{"compound": "TaNbW2Mo2", "space_group": "Aem2", "system": "2 + 2 superlattice", "method": "LDA", "average nearest-neighbor distance around Nb (CN = 8) [angstrom]": 2.754}